Computed values

Calculations on Mg₃Zr₃N [Fd3̄m, cubic] with r²SCAN yield a mean Bader effective charge Q_B of Mg of 1.06 e, a mean Bader effective charge Q_B of Zr of -0.05 e and a mean Bader effective charge Q_B of N of -1.98 e.
Calculations on δ-CsPbI₃ [Pnma, orthorhombic] with r2SCAN+rVV10 yield a mean Bader effective charge Q_B of Cs of 0.82 e, a mean Bader effective charge Q_B of Pb of 1.01 e and a mean Bader effective charge Q_B of I of -0.61 e.